First-principles data

DFT-LDA gives the (010) surface of In2GaAl2As5 [Cm] (8.3 Å film) (remark: doubtful: it includes the strain energy of another functional's geometry) a surface energy of 0.77 J/m².
HSE06@PBE predicts that the (110) surface plane of CaC2-type BaO2 (10.7 Å film) (remark: doubtful: the cell, or its vacuum, may be too small for this result) has an electron affinity of 0.72 eV.
PBE+D3(BJ) predicts that a Sb-for-Te substitution (next to 3 Mo) in WMoSe3Te [P3m1] (1 in 6) has a lattice constant a of 3.320 Å, a lattice constant c of 25.95 Å, a mean distance from the doped site to its 3 nearest neighbours of 2.786 Å and a change in volume per atom of -0.588 %.
GGA-PBEsol predicts that Sr2ZrSnO6 [Fm-3m] has a formation energy of -2.86 eV per atom.
PET-OMAD-S (machine-learned potential) predicts that AgCuIn4 [I422] has a volume of 20.5 Å³ per atom.
GGA-PBEsol predicts that HfTiNb4Mn2P4 [Pm] has a formation energy of -0.90 eV per atom.
GGA-PBEsol gives Hf2Ni8AsP3 [Amm2] a density of states within about 0.4 eV of the Fermi level of 0.672 states/eV per atom and an energy of mixing from HfNi4As2 and HfNi4P2 in the P42/mnm structure of 2.501 meV/atom.
GGA-PBEsol gives the (111) surface plane of AuCu3-type LuGa3 (4.8 Å film) a surface energy of 1.17 J/m².
SevenNet-0+D3(BJ) (machine-learned potential) gives a sheet of monoclinic InSe [C2/m] (3 layers) a cleavage energy of 0.50 J/m².
WC predicts that the (11-20) surface of SnGe2 [P3m1] (8.5 Å film, hydrogen-capped) has a calculated band gap of 0.83 eV.
MACE-MPA-0 (machine-learned potential) gives InCu3O2 [R-3m] a volume of 16.0 Å³ per atom.
revPBE predicts that NbW [Pm] has a density of states within about 0.4 eV of the Fermi level of 0.678 states/eV per atom.